Computed values

Formula; Space group; Case; Theory; Remark; Surface energy [J/m2]
Cu2GeSe2S; Cmc21; (100) surface; r²SCAN; -; 0.20
CaH4As2O8; P-1; (1-11) surface; r2SCAN+rVV10; -; 0.54
monoclinic Sc₃PtGe₃ (113); C2/m; -; r²SCAN; -; 1.27
monoclinic Sc₂Mn₃Al (40-1); C2; -; r²SCAN; -; 1.63
A15 V₃Ir (111); Pm-3n; -; r²SCAN; -; 3.43
hexagonal Ca₃SbBO₃ (11-28); P6₃/mmc; -; r²SCAN; -; 0.91
AgHg2AlSe4; I-42m; (101) surface; r2SCAN+rVV10; perhaps lowered by a distortion; 0.35
orthorhombic La₂CuSn₆ (001); Amm2; -; r²SCAN; -; 0.83
orthorhombic MgAlON (010); Pca2₁; -; r²SCAN; -; 1.44
hexagonal V₂PdN (20-23); P6₃/mmc; -; r²SCAN; -; 2.19
Cd2ZnO3; Imm2; (010) surface; r²SCAN; -; 1.00
niccolite (NiAs); -; (11-24) facet, non-spin-polarized; r2SCAN+rVV10; -; 1.30
α-Gd₂Mo₃O₁₂ (021); -; -; r2SCAN+U; perhaps lowered by a distortion; 0.58
SrMg(CO3)2; R-3; (01-12) surface; r²SCAN; -; 0.69
cubic MgPt₇ (331); Fm-3m; -; r²SCAN; -; 1.93
orthorhombic Mg₆Ge₂Si (013); Immm; -; r²SCAN; -; 0.66
tetragonal Rb₂CoF₄ (001); I4/mmm; -; r²SCAN; -; 0.16
tetragonal Ga₂GeSe (112); I-42d; -; r2SCAN+rVV10; -; 0.88
monoclinic Y₂(SeO₃)₂(SeO₄); C2/c; (110) facet; r²SCAN; -; 0.40
Ga2SiTe; I-42d; (101) surface; r2SCAN+rVV10; -; 0.85
triclinic ZnNi₉O₁₀ (2-21); P-1; -; r²SCAN; -; 1.10
monoclinic CsLiCd₃O₄ (001); Cm; -; r²SCAN; may be polar; 0.60
CuAu-ordered Ga2SbAs; P-4m2; (113) surface; r²SCAN; -; 0.66
trigonal Li₄MgGe (0001); P-3m1; -; r²SCAN; -; 0.49